{"formula": "ordered BaTe0.5S0.5", "sg": "No. 123", "xc": "RPA@r2SCAN", "energy of mixing from BaTe and BaS in the Fm-3m structure [meV/atom]": 95.15}